DFT results

compound  system  functional  remark  segregation energy at the most favorable site relative to the corresponding bulk CuAl2 site, negative if segregating [eV]
O interstitial at the (101)[010] symmetric tilt GB of θ-CuAl2  number of solute atoms per unit GB area = 1.08 nm⁻²  r2SCAN  not checked against measurements; a lower structure of the clean boundary exists  -0.54